First-principles data

Calculations on the Vac_O–Vac_O center in ordered Hf₀.₅Zr₀.₅O₂ (Pc) (polar orthorhombic phase, Hf and Zr in alternate (001) planes, charge -1, spin 1/2, on the O site with 2 Hf and 2 Zr at a mean 2.19 Å and the O site with 2 Hf and 2 Zr at a mean 2.19 Å, about C1 symmetry) with DD-PBE0 on HSE06 geometries (remark: this charge is never the stable one) yield a total spin-up minus spin-down population of the Hf atoms of 0.23 electrons, a total spin-up minus spin-down population of the O atoms of 0.26 electrons and a total spin-up minus spin-down population of the Zr atoms of 0.51 electrons.
With DD-PBE0 on HSE06 geometries, we obtain for the Si_Hf–Oᵢ center in monoclinic HfO₂ (q = +1, S = 1/2, approximately C1 symmetry) a total spin-up minus spin-down population of the Hf atoms of 0.00 electrons, a total spin-up minus spin-down population of the O atoms of 1.01 electrons and a total spin-up minus spin-down population of the Si atoms of -0.01 electrons.
Calculations on the Vac_O–Vac_Si center in HfSiO₄ (I4₁/amd) (q = -1, S = 1/2, approximately C1 symmetry) with HSE06 hybrid DFT (remark: this charge is never the stable one) yield a total spin-up minus spin-down population of the Hf atoms of -0.01 electrons, a total spin-up minus spin-down population of the O atoms of 1.00 electrons and a total spin-up minus spin-down population of the Si atoms of 0.01 electrons.